Simulation summary

Mn5Co6Cd (Cmmm, orthorhombic) by BEEF-vdW (remark: doubtful: it includes the strain energy of another functional's geometry) => formation enthalpy 0.09 eV/atom
LiLa2FeO6 (R-3, rhombohedral), -3% (11-20) biaxial strain by PBEsol+SOC (remark: not the ground state) => net spin moment 0.30 μB per atom
MgBeCd2Te4 (P3m1, trigonal), using the MgBeZn2Te4 cell parameters by r2SCAN0 => calculated energy band gap 3.29 eV
Fe3Zn (Fm-3m, cubic) by DFT-PBEsol => net spin moment 1.70 μB per atom